{"formula": "yttrium disilicide", "sg": "#191", "case": "Li incorporated on the Si sublattice, 2.78% Li doping", "xc": "r2SCAN", "remark": "doubtful: the k-mesh, or the interpolation on it, may be too coarse", "average distance from the impurity site to the 3 nearest atoms [angstrom]": 2.388}